Simulation summary

Within DFT (PBEsol), LaAgO$_2$ in #166 (+2% strain along [0001], no Poisson relaxation) is found to have a lowest zone-center optical phonon frequency (negative if imaginary) of 86.39 cm⁻¹.